Calculated properties

Crystal  Space group  Case  Method  Remark  Result
CaGeTe2  R-3m  P substituting for Te, 1 in 14  r2SCAN  -  cell parameter a 4.324 angstrom; c-axis length 21.76 angstrom; ⟨dNN⟩ (dopant site, 6-fold coordination) 2.812 angstrom; ΔV/V (per-atom volumes) -1.913 %
Ca₄La  No. 166  neutral missing La atom (VLa), 35-atom cell  HSE06  -  near-Fermi-level density of states (DOS, window half-width ≈ 0.4 eV) 0.995 states/eV per atom
Mo₆SnSe₈ Chevrel phase  -  Sn-site Ga (GaSn), 1 in 4  PBEsol  -  substitution energy E_sub 0.28 eV
Ga5Al3As8  R3m  Be substituting for Al (site 2 of 3), 1 in 9  PBEsol  doubtful  substitution energy E_sub 1.00 eV
(1 0 0)-oriented Sc₄GeO₈ surface  No. 12  10.1 Å film  r2SCAN  -  E_vac − E_VBM 8.58 eV
TaVGe  Pnma  (010) surface, 6.8 Å film  r²SCAN+D3(BJ)-ATM  -  work function φ 4.22 eV
(0 1 0)-oriented BaO₃ surface  No. 41  7.1 Å film  r2SCAN  -  surface energy γ 0.41 J/m^2
(1 0 0)-oriented Pb₅S₄Te surface  No. 71  8.5 Å film  N12-SX  -  E_vac − E_VBM 4.31 eV